monoclinic gold(I) fluoride (AuF) (P21/m) by r2SCAN with spin–orbit coupling (remark: The undoped crystal's own electrons and holes change the coefficient by 10 μV/K or more up to 10²⁰ per cm³ at 300 K, up to 10²⁰ at 600 K and up to 10²⁰ at 900 K, and the second set's often at heavier doping and lower temperature too. Those values hang on the overlap, and on giving electrons and holes the same relaxation time. r2SCAN can close a real gap. HSE06 gives these bands a gap of 0.23 eV) -> undoped carriers of each sign (300 K) 8.4e+19 per cm³, undoped carriers of each sign (600 K) 1.4e+20 per cm³, undoped carriers of each sign (900 K) 2.3e+20 per cm³
Gd3Au3Sb4 (I-43d) by r2SCAN+rVV10 -> magnetic moment 0.00 μB/atom
SrCaNF (R3m) by r2SCAN meta-GGA -> elastic constant (C11) 135 GPa, elastic constant (C12) 46.0 GPa, elastic constant (C13) 17.4 GPa, elastic constant (C33) 138 GPa, elastic constant (C44) 5.4 GPa, elastic constant (C14) 1.4 GPa
rhombohedral Ca3YRhO6 (R-3c) by r2SCAN meta-GGA -> mean phonon frequency (Ca) 204 cm-1, mean phonon frequency (Y) 213 cm-1, mean phonon frequency (Rh) 261 cm-1, mean phonon frequency (O) 392 cm-1